First-principles data

We ran r²SCAN+rVV10 on single Fe atom on freestanding 1T-PtS<sub>2</sub> monolayer with two S vacancies at nearest sites on opposite faces (remark: this method missed its lab check; the empty opening is metastable) and found that its saddle-point energy for passing through, measured from the free-atom limit is -3.70 eV, its energy at the through-sheet saddle point with respect to bulk iron is 1.18 eV and its transition-state energy of through-layer migration, adatom on the pristine layer as reference is -1.31 eV. When one Pd atom on free-standing monolayer h-BN with a four-atom hole (one N and its three neighbours) whose 6 rim atoms are replaced by O is calculated with HSE06+rVV10 on r²SCAN+rVV10 geometries (remark: the same calculation in r2SCAN+rVV10 missed its lab check), the saddle-point energy for passing through, measured from the free-atom limit is -0.32 eV and the transition-state energy of through-layer migration, adatom on the pristine layer as reference is 0.67 eV. We ran HSE06+rVV10 on r²SCAN+rVV10 geometries on single Sc atom on freestanding pristine monolayer 1T-PtSe<sub>2</sub> (remark: the same calculation in r2SCAN+rVV10 missed its lab check; may not be converged) and found that its saddle-point energy for passing through, measured from the free-atom limit is -3.87 eV. We ran RPBE on r²SCAN+rVV10 geometries on one In atom on free-standing monolayer 1T-PtSe2 with one Pt vacancy (remark: the same calculation in r2SCAN+rVV10 missed its lab check; may not be converged) and found that its saddle-point energy for passing through, measured from the free-atom limit is -0.47 eV and its transition-state energy of through-layer migration, adatom on the pristine layer as reference is 0.63 eV. When one Hf atom on free-standing monolayer h-BN with a six-atom hole (one ring) whose 6 rim atoms each carry one H is calculated with rev-vdW-DF2 on r²SCAN+rVV10 geometries (remark: the same calculation in r2SCAN+rVV10 missed its lab check), the saddle-point energy for passing through, measured from the free-atom limit is -0.75 eV and the transition-state energy of through-layer migration, adatom on the pristine layer as reference is 0.02 eV. We ran RPBE on r²SCAN+rVV10 geometries on Rh adatom on free-standing 1L 1H-MoS<sub>2</sub> with a V_Mo + 3V_S defect complex of adjacent sites, cut from the upper face (remark: the same calculation in r2SCAN+rVV10 missed its lab check; the top is a crossing of two electronic states) and found that its saddle-point energy for passing through, measured from the free-atom limit is -5.84 eV and its transition-state energy of through-layer migration, adatom on the pristine layer as reference is -3.49 eV. We ran r²SCAN+rVV10 on one Hf atom on free-standing pristine monolayer 1H-WSe2 (remark: this method missed its lab check; the highest hop lies on one face, not in the crossing) and found that its saddle-point energy for passing through, measured from the free-atom limit is -1.35 eV and its energy at the through-sheet saddle point with respect to bulk hafnium is 5.33 eV. When one Rh atom on free-standing monolayer graphene with a pore from four removed atoms (one C and its three nearest neighbours) edged by 6 atoms each bearing one H is calculated with rev-vdW-DF2 on r²SCAN+rVV10 geometries (remark: the same calculation in r2SCAN+rVV10 missed its lab check), the saddle-point energy for passing through, measured from the free-atom limit is -2.97 eV and the transition-state energy of through-layer migration, adatom on the pristine layer as reference is -1.20 eV. When single Ti atom on free-standing monolayer 1H-MoS<sub>2</sub> with a V_MoS6 vacancy complex (one Mo and its six S neighbours missing) is calculated with r²SCAN+rVV10 (remark: this method missed its lab check; the top is a crossing of two electronic states; the empty opening is metastable), the saddle-point energy for passing through, measured from the free-atom limit is -6.64 eV, the energy at the through-sheet saddle point with respect to bulk titanium is -1.77 eV and the transition-state energy of through-layer migration, adatom on the pristine layer as reference is -4.20 eV. We ran HSE06+rVV10 on r²SCAN+rVV10 geometries on one Li atom on free-standing monolayer 1T-HfSe2 with one Se vacancy in the upper face (remark: the same calculation in r2SCAN+rVV10 missed its lab check; may not be converged) and found that its saddle-point energy for passing through, measured from the free-atom limit is -0.70 eV and its transition-state energy of through-layer migration, adatom on the pristine layer as reference is 1.93 eV. When Y adatom on a free-standing 1H-MoS<sub>2</sub> monolayer with two neighbouring V_S2 column vacancies, top and bottom S missing in each is calculated with HSE06+rVV10 on r²SCAN+rVV10 geometries (remark: the same calculation in r2SCAN+rVV10 missed its lab check), the saddle-point energy for passing through, measured from the free-atom limit is -3.81 eV and the transition-state energy of through-layer migration, adatom on the pristine layer as reference is -1.22 eV. We ran r²SCAN+rVV10 on one Fe atom on free-standing monolayer 1T-SnS2 with two S vacancies, one in each face and as close as they can be (remark: this method missed its lab check) and found that its saddle-point energy for passing through, measured from the free-atom limit is -2.70 eV, its energy at the through-sheet saddle point with respect to bulk iron is 2.19 eV and its transition-state energy of through-layer migration, adatom on the pristine layer as reference is 0.96 eV. When one Au atom on free-standing monolayer graphene with a pore from four removed atoms (one C and its three nearest neighbours) edged by 6 atoms each bearing one H is calculated with r²SCAN+rVV10 (remark: this method missed its lab check; the highest hop lies on one face, not in the crossing), the saddle-point energy for passing through, measured from the free-atom limit is -0.05 eV, the energy at the through-sheet saddle point with respect to bulk gold is 3.76 eV and the transition-state energy of through-layer migration, adatom on the pristine layer as reference is 0.45 eV. When one In atom on a free-standing 1H-MoTe<sub>2</sub> monolayer with a top-bottom Te vacancy pair at the closest possible separation is calculated with RPBE on r²SCAN+rVV10 geometries (remark: the same calculation in r2SCAN+rVV10 missed its lab check; the top is a crossing of two electronic states), the saddle-point energy for passing through, measured from the free-atom limit is -0.25 eV and the transition-state energy of through-layer migration, adatom on the pristine layer as reference is 0.35 eV. We ran HSE06+rVV10 on r²SCAN+rVV10 geometries on single K atom on freestanding pristine monolayer 1T-ZrS<sub>2</sub> (remark: the same calculation in r2SCAN+rVV10 missed its lab check; may not be converged) and found that its saddle-point energy for passing through, measured from the free-atom limit is 3.55 eV. We ran HSE06+rVV10 on r²SCAN+rVV10 geometries on Ta single atom + V_Se(top) in free-standing InSe monolayer (remark: the same calculation in r2SCAN+rVV10 missed its lab check; may not be converged) and found that its saddle-point energy for passing through, measured from the free-atom limit is -4.07 eV and its transition-state energy of through-layer migration, adatom on the pristine layer as reference is 0.27 eV. When a single Au adatom on suspended single-layer 1H-MoS<sub>2</sub> containing one S vacancy in its upper face, at 6% biaxial tension is calculated with RPBE on r²SCAN+rVV10 geometries (remark: the same calculation in r2SCAN+rVV10 missed its lab check; the highest hop lies on one face, not in the crossing), the saddle-point energy for passing through, measured from the free-atom limit is -0.39 eV and the transition-state energy of through-layer migration, adatom on the pristine layer as reference is -0.08 eV. We ran HSE06+rVV10 on r²SCAN+rVV10 geometries on one K atom on free-standing monolayer h-BN with a six-atom hole (one ring) (remark: the same calculation in r2SCAN+rVV10 missed its lab check; the saddle is unconfirmed) and found that its saddle-point energy for passing through, measured from the free-atom limit is -3.26 eV and its transition-state energy of through-layer migration, adatom on the pristine layer as reference is -3.07 eV. We ran HSE06+rVV10 on r²SCAN+rVV10 geometries on Ru single atom + V_Se(top) in free-standing GaSe monolayer (remark: the same calculation in r2SCAN+rVV10 missed its lab check; the highest hop lies on one face, not in the crossing) and found that its saddle-point energy for passing through, measured from the free-atom limit is -1.60 eV and its transition-state energy of through-layer migration, adatom on the pristine layer as reference is -0.37 eV. When one Hf atom on free-standing pristine monolayer GaS is calculated with RPBE on r²SCAN+rVV10 geometries (remark: the same calculation in r2SCAN+rVV10 missed its lab check; may not be converged; the highest hop lies on one face, not in the crossing), the saddle-point energy for passing through, measured from the free-atom limit is -0.50 eV. We ran RPBE on r²SCAN+rVV10 geometries on single Mo atom on freestanding 1T-PtS<sub>2</sub> monolayer with one S vacancy in the top S layer (remark: the same calculation in r2SCAN+rVV10 missed its lab check) and found that its saddle-point energy for passing through, measured from the free-atom limit is -1.59 eV and its transition-state energy of through-layer migration, adatom on the pristine layer as reference is 0.21 eV. We ran HSE06+rVV10 on r²SCAN+rVV10 geometries on one Sr atom on an ideal, vacancy-free InSe ML membrane (freestanding) (remark: the same calculation in r2SCAN+rVV10 missed its lab check; may not be converged) and found that its saddle-point energy for passing through, measured from the free-atom limit is -0.51 eV. When one Mo atom on free-standing monolayer 1T-ZrS2 with one S vacancy in the upper face is calculated with RPBE on r²SCAN+rVV10 geometries (remark: the same calculation in r2SCAN+rVV10 missed its lab check; the top is a crossing of two electronic states), the saddle-point energy for passing through, measured from the free-atom limit is -1.39 eV and the transition-state energy of through-layer migration, adatom on the pristine layer as reference is 2.24 eV. When one W atom on free-standing pristine hexagonal bilayer SiO2 is calculated with r²SCAN+rVV10 (remark: this method missed its lab check; the top is a crossing of two electronic states), the saddle-point energy for passing through, measured from the free-atom limit is 1.16 eV and the energy at the through-sheet saddle point with respect to bulk tungsten is 9.52 eV. We ran RPBE on r²SCAN+rVV10 geometries on single Ti atom on freestanding pristine monolayer 1H-MoSe<sub>2</sub> (remark: the same calculation in r2SCAN+rVV10 missed its lab check) and found that its saddle-point energy for passing through, measured from the free-atom limit is -0.92 eV. We ran r²SCAN+rVV10 on single Sn atom on freestanding pristine monolayer 1T-SnS<sub>2</sub> (remark: this method missed its lab check; may not be converged; the highest hop lies on one face, not in the crossing) and found that its saddle-point energy for passing through, measured from the free-atom limit is -0.46 eV and its energy at the through-sheet saddle point with respect to bulk tin is 2.93 eV. When Ti single atom + V_Se(top) in free-standing InSe monolayer is calculated with HSE06+rVV10 on r²SCAN+rVV10 geometries (remark: the same calculation in r2SCAN+rVV10 missed its lab check), the saddle-point energy for passing through, measured from the free-atom limit is -2.69 eV and the transition-state energy of through-layer migration, adatom on the pristine layer as reference is -1.20 eV. When single V atom on freestanding pristine monolayer 1T-HfS<sub>2</sub> is calculated with HSE06+rVV10 on r²SCAN+rVV10 geometries (remark: the same calculation in r2SCAN+rVV10 missed its lab check; the saddle is unconfirmed; an electronic state is unsure; may not be converged), the saddle-point energy for passing through, measured from the free-atom limit is 0.05 eV. We ran RPBE on r²SCAN+rVV10 geometries on Sr on free-standing graphene with an O_4 divacancy (O substituting rim carbons) (remark: the same calculation in r2SCAN+rVV10 missed its lab check; the highest hop lies on one face, not in the crossing) and found that its saddle-point energy for passing through, measured from the free-atom limit is 0.15 eV and its transition-state energy of through-layer migration, adatom on the pristine layer as reference is 0.51 eV. We ran HSE06+rVV10 on r²SCAN+rVV10 geometries on single Hf atom on free-standing monolayer 1H-MoS<sub>2</sub> with a V_MoS6 vacancy complex (one Mo and its six S neighbours missing) (remark: the same calculation in r2SCAN+rVV10 missed its lab check; may not be converged; the empty opening is metastable) and found that its saddle-point energy for passing through, measured from the free-atom limit is -8.91 eV and its transition-state energy of through-layer migration, adatom on the pristine layer as reference is -6.28 eV. We ran r²SCAN+rVV10 on one S atom on freestanding N-doped porous graphene (one C₆ ring removed, N substituting for the 6 rim atoms) (remark: not checked against measurements; roughly relaxed, and needn't be a minimum or a saddle) and found that its energy relative to the free atom (held at the neck of the widest channel) is -0.50 eV. We ran rev-vdW-DF2 on r²SCAN+rVV10 geometries on one Ti atom on free-standing pristine monolayer 1H-WSe2 (remark: the same calculation in r2SCAN+rVV10 missed its lab check; the highest hop lies on one face, not in the crossing) and found that its saddle-point energy for passing through, measured from the free-atom limit is -1.34 eV.